Simulation summary

Task: estimate the r2SCAN meta-GGA result for SrPtSb-type BaPtAs(10-11).
Answer: surface energy σ 0.64 J/m²